Computed values

| Formula | System | Theory | Remark | Transition-state energy referenced to the vapor-phase reactant [eV] |
|---|---|---|---|---|
| reaction RuCp2* → Ru(Cp)* + (Cp)* on Ru(0001) precovered with 7.5 H per nm² | supercell area of 1.59 nm² | r2SCAN+rVV10//rev-vdW-DF2 | the same calculation in rev-vdW-DF2 missed its lab check on clean surfaces' barriers; DFT didn't follow the whole path | 0.16 |